1. Cu2O(100) (native Cu oxide model, 5.6 bridging OH/nm²) vs. a-SiO2 (4.1 OH/nm²), initial uptake of (cyclopentadienyl)tris(dimethylamido)hafnium with no inhibitor, p_precursor = 10 Pa: transition-state theory on HSE06-D3(BJ)//r²SCAN+rVV10 (no better than guessing on published processes) (remark: r2SCAN+rVV10 missed its lab check on sticking probabilities; first steps on ideal surfaces, not a film's selectivity; one patch of a glass that a learned potential made; the slab has a lower form; this approach missed its lab check on selectivity) decimal log of the ratio of uptake rates on oxidized Cu and on SiO2 at 150 °C 0.0, decimal log of the ratio of uptake rates on oxidized Cu and on SiO2 at 250 °C 0.0, decimal log of the ratio of uptake rates on oxidized Cu and on SiO2 at 350 °C -0.1